r²SCAN run on MoP (molybdenum phosphide) in P-6m2, self-supporting film (orientation (11-20), thickness 0.65 nm), 4-atomic-layer-thick film finished: geometry-optimised interlayer separation (layers 1 and 2 from the top) = 1.543 angstrom, geometry-optimised interlayer separation (layers 2 and 3 from the top) = 1.607 angstrom, geometry-optimised interlayer separation (layers 3 and 4 from the top) = 1.543 angstrom
r²SCAN run on Ta in Im-3m, free-standing 0.7 nm thick (110) film, 3 atomic layers, with 6.5 O atoms/nm² adsorbed in an ordered layer on the top face finished: geometry-optimised interlayer separation (layers 1 and 2 from the top) = 2.315 angstrom, geometry-optimised interlayer separation (layers 2 and 3 from the top) = 2.234 angstrom